Calculated properties

Calculations on Ca8Mg5Zn in Cmmm (at 1 GPa) with DFT-r2SCAN yield a longest Zn bond length in the first coordination shell of 3.256 Å and a relative volume variation of -3.699 %. Calculations on RhZn2Ga in #11 ((001) in-plane biaxial strain of +0.5%) with DFT-r2SCAN yield a longest Zn bond length in the first coordination shell of 2.881 Å and a lattice strain perpendicular to the (001) planes of -0.362 %. With DFT-r2SCAN, we obtain for Y4ZnPdAu2Al8 in Cm (+1.5% uniaxial strain along [001]) a longest Zn bond length in the first coordination shell of 3.101 Å and an average transverse strain of -0.345 %. With DFT-r2SCAN, we obtain for ZrMn2Zn3 in P4/mmm (-3% biaxial strain in the (001) plane) (remark: doubtful) a longest Zn bond length in the first coordination shell of 3.089 Å. Calculations on AgZn5 in Cmmm with DFT-r2SCAN yield a longest Zn bond length in the first coordination shell of 2.802 Å. With DFT-r2SCAN, we obtain for Sc6Zn6SnPb2 in C2/m (at 6 GPa) a longest Zn bond length in the first coordination shell of 2.868 Å and a relative volume variation of -6.501 %. Calculations on MgZnO2 in #8 ((001) in-plane biaxial strain of +0.8%) with DFT-r2SCAN yield a longest Zn bond length in the first coordination shell of 2.001 Å and a lattice strain perpendicular to the (001) planes of -0.875 %. Calculations on Cd6MgZnS6Se2 in #42 ((010) in-plane biaxial strain of +3.6%) with DFT-r2SCAN yield a longest Zn bond length in the first coordination shell of 2.424 Å and a lattice strain perpendicular to the (010) planes of -3.198 %. Calculations on Pb2Sn4Zn2SeS7 in #1 with DFT-r2SCAN yield a longest Zn bond length in the first coordination shell of 2.530 Å. With DFT-HSE06, we obtain for HgZn4S3Se2 in #44 ((100) in-plane biaxial strain of +2.4%) a longest Zn bond length in the first coordination shell of 2.494 Å and a lattice strain perpendicular to the (100) planes of -1.735 %. With DFT-PBEsol, we obtain for Ti2FeIr2PdZnGa in #24 (-2.4% [100] uniaxial strain) a longest Zn bond length in the first coordination shell of 3.424 Å and an average transverse strain of 0.842 %. With DFT-r2SCAN, we obtain for V2Pt3Zn in P4/mmm (+1.6% biaxial strain in the (110) plane) (remark: doubtful) a longest Zn bond length in the first coordination shell of 2.774 Å.